First-principles data

crystal & system & theory & remark & coverage-induced shift of the transition-state energy from its clean-surface value, both relative to the gas phase [eV] \\
\hline
the reaction NH3* → NH2* + H* on Ru(0001) precovered with 1.3 dmbd per nm² & 1.59 nm² cell, dmbd: 2,3-dimethylbutadiene & RPBE//rev-vdW-DF2 & the clean surface's cell may differ in width & 0.12 \\
reaction N$_2$H$_4$* + Cl* → NH$_2$NH* + HCl* on Mo(110) precovered with 5.3 Cl per nm² & in-plane cell area 1.12 nm² & r2SCAN+rVV10//rev-vdW-DF2 & the same calculation in rev-vdW-DF2 missed its lab check on clean surfaces' barriers; the layer rearranges into a higher form than its reference, and a lower one may exist; the clean surface's value is doubtful & 0.28 \\